Calculated properties

| Compound | Case | Method | Remark | Kinetic energy of the projectile (at 1.2 fs) [eV] | Kinetic energy of the projectile (at 7.1 fs) [eV] | Kinetic energy of the projectile (at 13.1 fs) [eV] | Kinetic energy of the projectile (at 19.5 fs) [eV] | Kinetic energy of the projectile (at 21 fs) [eV] | Kinetic energy of the projectile (at 28.2 fs) [eV] |
|---|---|---|---|---|---|---|---|---|---|
| β-Si$_{3}$N$_{4}$ (0001) with surface densities of 6.0 F and 6.0 NH per square nanometre | one impact of a neutral 25 eV Ar atom, vertical incidence, aimed 0.1 Å from the highest Si, line passing 0.93 Å from an F at z = +1.1 Å and 0.10 Å from an Si at z = −0.1 Å (z up from the top), slab 0 K, depth below the host's top atom, negative above | r2SCAN molecular dynamics | one trajectory, not a mean | 25.01 | 24.87 | 23.32 | 16.12 | 14.24 | 8.95 |